Crystal & Space group & Case & Functional & Remark & ΔE$_{f}$ [eV per atom] & measured \\
\hline
Li$_{5}$AgI$_{6}$ (lithium silver iodide) & P31m, No. 157 & - & DFT (PBEsol) & - & -1.2 & - \\
MgCu$_{3}$S$_{2}$Te$_{2}$ & C2, No. 5 & - & SevenNet-0 (machine-learned potential) & - & -0.4 & - \\
Ca-Ag-Zn compound CaAg$_{2}$Zn$_{2}$ & I4/mmm, No. 139 & - & HSE06 hybrid DFT & doubtful: it includes the strain energy of another functional's geometry & -0.2 & - \\
Ga$_{6}$AlInAs$_{6}$Sb$_{2}$ & Pm, No. 6 & - & PET-MAD-S 1.6 (machine-learned potential) & - & -0.4 & - \\
Hf-Ta-Ir compound Hf$_{2}$TaIr$_{5}$ & Pbam, No. 55 & - & HSE06 hybrid DFT & doubtful: it includes the strain energy of another functional's geometry & -1.0 & - \\
Hf$_{2}$ZrSnS$_{8}$ (hafnium zirconium tin sulfide) & C2/m, No. 12 & - & HSE06+D3(BJ) & doubtful: it includes the strain energy of another functional's geometry & -1.5 & - \\
Hf$_{3}$ZrO (hafnium zirconium oxide) & Pm$\bar{3}$m, No. 221 & - & r²SCAN+rVV10 & - & -1.1 & - \\
Fe4CoNi15 & P4/mmm & - & SevenNet-0 (machine-learned potential) & - & 0.0 & - \\
Pt2NiAgAl6 & P3m1 & - & DFT (PBEsol) & - & -0.7 & - \\
HfZrTi$_{2}$As$_{2}$ (hafnium zirconium titanium arsenide) & Cmcm, No. 63 & - & r2SCAN meta-GGA & - & -1.1 & - \\
Li$_{2}$PbGeS$_{3}$Se & Cm, No. 8 & - & DFT (PBEsol) & - & -0.8 & - \\
RuPt5 & P4/mmm & - & SevenNet-l3i5 (machine-learned potential) & - & 0.0 & - \\
Ti-Au-Zn compound TiAu$_{2}$Zn$_{2}$ & Cmcm, No. 63 & - & DFT (PBEsol) & - & -0.3 & - \\
V-Mn-Fe compound V$_{3}$Mn$_{2}$Fe & P4/mmm, No. 123 & - & r2SCAN meta-GGA & doubtful & -0.2 & - \\
Ag-Al compound Ag$_{8}$Al$_{3}$ & C2/m, No. 12 & - & MS1 & - & -0.1 & - \\
In$_{4}$Ta$_{3}$NbO$_{16}$ (indium tantalum niobium oxide) & C2, No. 5 & - & DFT-LDA & doubtful: it includes the strain energy of another functional's geometry & -2.7 & - \\
Hf-Co-Sn compound Hf$_{2}$CoSn & P2$_{1}$/m, No. 11 & - & SevenNet-0 (machine-learned potential) & doubtful: it relaxed to a cell whose proportions differ from the given one's by over 8% & -0.4 & - \\
Mg$_{2}$Hf$_{2}$Pt$_{4}$SbAs$_{3}$ & C2, No. 5 & - & HSE06 hybrid DFT & doubtful: it includes the strain energy of another functional's geometry & -1.0 & - \\
Pd-Au-Ag-In compound PdAuAgIn & I$\bar{4}$m2, No. 119 & - & PET-MAD-S 1.6 (machine-learned potential) & - & -0.3 & - \\
Ag$_{4}$SnSiS$_{2}$Te$_{4}$ & Cm, No. 8 & - & WC & doubtful: it includes the strain energy of another functional's geometry & -0.1 & - \\
Nb$_{2}$Pt$_{2}$Se$_{3}$STe$_{4}$ & - & sheet & WC & doubtful: it includes the strain energy of another functional's geometry & -0.4 & - \\
lead disulfide & Pnnm, No. 58 & - & r2SCAN meta-GGA & - & -0.4 & - \\
Ca-Pt-Pd compound Ca$_{4}$Pt$_{2}$Pd & R$\bar{3}$m, No. 166 & - & r2SCAN meta-GGA & - & -0.8 & - \\
RhNiSi2 & P4mm & - & r2SCAN meta-GGA & - & -0.6 & - \\
CaAlAsO & P6$_{3}$mc, No. 186 & - & DFT (PBEsol) & - & -1.9 & - \\
BaTiO3 & C2221 & - & SevenNet-0+D3(BJ) (machine-learned potential) & - & -3.2 & BaTiO3 (P4mm): formation enthalpy -1659.8 kJ/mol (298 K) \\
yttrium oxyorthogermanate & C2/c, No. 15 & - & HSE06 hybrid DFT & doubtful: it includes the strain energy of another functional's geometry & -3.1 & - \\
Au$_{4}$In$_{4}$Te$_{7}$Se & Cm, No. 8 & - & GAM & - & -0.2 & - \\
ZrTi$_{2}$Sn$_{2}$S$_{10}$ (zirconium titanium tin sulfide) & C2/m, No. 12 & - & HSE06+D3(BJ) & doubtful: it includes the strain energy of another functional's geometry & -1.2 & - \\
Hf2NiGe2 & C2/m & - & DFT (PBEsol) & - & -0.8 & - \\
Ti$_{4}$H$_{7}$F & P$\bar{4}$3m, No. 215 & - & SevenNet-0 (machine-learned potential) & - & -0.8 & - \\
SbNS & P2$_{1}$/c, No. 14 & - & r²SCAN+D3(BJ) & doubtful: it includes the strain energy of another functional's geometry & -0.1 & - \\